{"formula": "MoZrN2", "sg": "P-6m2", "xc": "PBEsol+DMFT", "maximum long-time d-shell magnetic moment in the paramagnetic phase [μ_B]": 0.122, "max. d-shell μ_inst [μ_B]": 1.663, "effective mass enhancement": 1.053}
{"formula": "NiAg₂In₃ intermetallic", "sg": "P3m1", "xc": "BLYP", "average DOS within approximately ±0.2 eV of the Fermi level [states/eV per atom]": 0.383}
{"formula": "indium gallium aluminum nitride InGa₄AlN₆", "sg": "P3", "case": "uniaxially strained by -1.5% along [0001], zero transverse strain", "xc": "DFT-r2SCAN", "strong-absorption onset (α = 10 μm⁻¹) [eV]": 3.869, "reflectance R at λ = 589 nm [%]": 17.68, "n(589 nm)": 2.451, "optical extinction coefficient at a wavelength of 589 nm": 0.001, "n(193 nm)": 2.760, "optical extinction coefficient at a wavelength of 193 nm": 1.052}
{"formula": "Hf3Pd2Al3", "sg": "P-62m", "case": "-3% uniaxial strain along [1-100], other dimensions held", "xc": "DFT-HSE06", "calculated bandgap energy [eV]": 0.00}
{"formula": "TlAgMnSnCl₆", "sg": "R3", "xc": "MS2", "calculated bandgap energy [eV]": 2.31}
{"formula": "MgVF6", "sg": "C2/m", "case": "+1% biaxial strain in the (100) plane", "xc": "DFT-PBEsol", "magnetization M [μB per atom]": 0.12}
{"formula": "cobalt palladium silicide CoPd₇Si₂", "sg": "I4/mmm", "xc": "PBEsol+SOC", "magnetization M [μB per atom]": 0.25}
{"formula": "vanadium molybdenum tantalum selenide VMo₂TaSe₈", "sg": "P3m1", "case": "uniaxial [112̄0] strain of +1.5%", "xc": "mBEEF", "average DOS within approximately ±0.4 eV of the Fermi level [states/eV per atom]": 0.175, "spin polarisation of the electronic states near the Fermi level [%]": 6.10, "largest local spin magnetic moment μ_spin [μ_B]": 1.337}